Simulation summary

crystal	space group	theory	formation energy [eV/atom]
GdB9	P-3m1	r2SCAN	-0.33
tetragonal cesium cobalt arsenide CsCo2As2	I4/mmm, tetragonal	r2SCAN	-0.37
monoclinic Co-Ni-In compound CoNi11In6	Cm, monoclinic	PBEsol	-0.10
hexagonal BGe2V6	P-62m, hexagonal	r2SCAN	-0.47
ZrVAs	I4/mmm	r2SCAN	-0.97
hexagonal IOTl3	P63/mmc, hexagonal	r2SCAN+rVV10	-0.71
tetragonal barium gold fluoride BaAuF	P4/nmm, tetragonal	r2SCAN+rVV10	-2.38
tetragonal cobalt manganese selenide CoMn3Se4	I-42m, tetragonal	r2SCAN+rVV10	-0.74
rhombohedral Mo3S3Se	R-3, rhombohedral	r2SCAN+rVV10	-0.75
LiRu2Si	Fm-3m	r2SCAN	-0.34
tetragonal calcium thorium titanium nitride CaTh2Ti2N6	I4/mmm, tetragonal	r2SCAN	-1.69
BaSrHg2O4	C2/m	r2SCAN	-1.81